Calculations on NbAsP in #13 ((2,2) superlattice) with PBEsol yield a calculated energy band gap of 0.00 eV.